Computed values

When In4BiSb3S12 in Pm is calculated with DFT (r2SCAN), the mean bond length at the Sb site for 3-fold coordination is 2.551 Å and the mean bond length at the Bi site for 3-fold coordination is 2.640 Å.